Simulation summary

Calculations on HCHO adsorbed on Ru(0001) precovered with 1.9 chd per nm² (1.59 nm² cell, chd: 1,3-cyclohexadiene) with r²SCAN+rVV10//rev-vdW-DF2 (remark: the same calculation in rev-vdW-DF2 missed its lab check on clean surfaces; the clean surface's cell may differ in width) yield a shift in adsorption energy vs. the clean surface (positive if weaker) of 0.04 eV.